Calculated properties

At the r2SCAN+rVV10 level, Sr2MnAs2 in Ibam shows a Wulff shape elongation of 1.13, a flatness of the Wulff construction of 1.261, a percentage area of the main crystallographic form in the equilibrium habit of 31 %, a weighted surface energy γ̄ (Wulff shape) of 0.82 J m⁻², a formation energy of a 5 nm nanoparticle of -1.007 eV per atom and a sphericity of the Wulff shape of 0.92. At the r2SCAN meta-GGA level, AgV64Si31C32 in No. 187 shows a ΔE_f of -0.57 eV per atom. According to r2SCAN meta-GGA, the (103) face of In5Cu2Ba in No. 71 has a work function of 3.79 eV. At the r2SCAN+rVV10 level, HgAcCsTe3 in No. 63 shows a density ρ of 6.40 g/cm3, a decomposition energy ΔE_d (compound minus competing phases) of -19 meV atom⁻¹ and a cohesion energy of 3.39 eV per atom.